formula & symmetry & system & functional & remark & result \\
\hline
GaRhO3 & C2/m & (100) surface, slab: large & the study of adsorption in HSE06+D4 (starting from r2SCAN's structures) & - & adsorption energy E$_{ads}$ of OH calculated using HSE06 with the D4 dispersion correction 0.44 eV \\
Al$_{8}$C$_{3}$N$_{4}$ & #160 & - & HSE & - & computed energy gap 1.8 eV \\
La$_{5}$S$_{2}$Se$_{5}$ & #12 & - & GGA-PBEsol & - & computed energy gap 0.0 eV \\
H8Si9C4O15F6 & P1 & - & G0W0 with the Bethe-Salpeter equation (from r2SCAN) & - & computed G0W0+BSE optical gap 7.09 eV; lowest direct exciton energy (G0W0+BSE) 7.10 eV; computed exciton binding energy included in the optical gap 0.73 eV \\
Al$_{3}$C$_{3}$Hf$_{2}$NaSb$_{2}$ & #194 & - & r²SCAN & - & G 37 GPa; elastic modulus 98 GPa \\
CaCdF$_{6}$Sr & #129 & - & r²SCAN & - & density ρ 4.62 g cm⁻³; decomposition energy (negative if stable) 18 meV atom⁻¹; cohesive energy 4.76 eV/atom \\
Bi$_{4}$Pb$_{3}$Pd$_{3}$(113) surface & #83 & - & r²SCAN & - & surface energy 0.5 J/m² \\
Cd8Te7Se & F-43m & - & r2SCAN+rVV10 & - & cell volume per atom 34 Å3/atom \\
HfO$_{6}$SbSrTl & #216 & - & r²SCAN & - & computed direct gap E$_{g}$^dir 2.67 eV \\
C$_{2}$LiN$_{4}$Y & #60 & - & HSE & - & computed energy gap 4.7 eV \\
BaCdSiTe$_{4}$ & #40 & - & HSE & - & computed direct gap E$_{g}$^dir 1.64 eV; computed band gap including spin-orbit coupling 1.36 eV \\
AsCs$_{4}$O$_{3}$ & #164 & - & r2SCAN+rVV10 & - & cell volume per atom 37 Å3/atom \\
NiO$_{3}$Pb & #148 & - & HSE & - & computed direct gap E$_{g}$^dir 1.61 eV; density ρ 8.78 g cm⁻³; decomposition energy (negative if stable) 42 meV atom⁻¹ \\
Ti6O11 & C2/m & - & r²SCAN & - & G 59 GPa; elastic modulus 157 GPa \\
Ni3IrGe4 & Pm & (10-2) surface, no spin & r2SCAN+rVV10 & - & surface energy 2.0 J/m² \\
Cu$_{3}$O$_{12}$Ta$_{4}$ & #12 & - & r²SCAN & - & largest site-resolved magnetic moment 0.30 Bohr magnetons; magnetisation μ$_{0M}$ 0.00 T; magnetic energy difference ΔE = E$_{other}$ − E$_{FM}$ (lowest-energy other order) -3 meV per magnetic atom \\
Ga$_{12}$La$_{4}$Pd(411) surface & #229 & - & r²SCAN & - & surface energy 1.0 J/m² \\
AlCu$_{7}$V$_{6}$(001) surface & #12 & - & r²SCAN & - & electron work function 4.2 eV \\
A15 GeV$_{3}$ & - & - & r²SCAN & the magnetic order is undecided & largest site-resolved magnetic moment 0.12 Bohr magnetons; magnetisation μ$_{0M}$ 0.11 T; abs(P(E$_{F}$)) 33 %; magnetic energy difference ΔE = E$_{other}$ − E$_{FM}$ (lowest-energy other order) 1 meV per magnetic atom \\
BaO$_{4}$Rb$_{2}$Si & #198 & - & r²SCAN & - & cell volume per atom 18 Å3/atom \\
Sc2Hf3B2C4 & P63/mmc & (0001) surface & r²SCAN & - & surface energy 3.0 J/m² \\
AgCa$_{2}$Si$_{3}$ & #69 & - & r²SCAN & - & K$_{0}$ 68 GPa \\
FeNi$_{2}$ & #164 & - & r²SCAN & - & G 81 GPa; elastic modulus 214 GPa \\
CuGaHfS$_{4}$ & #91 & - & r²SCAN & - & density ρ 5.44 g cm⁻³; decomposition energy (negative if stable) 98 meV atom⁻¹; cohesive energy 4.64 eV/atom \\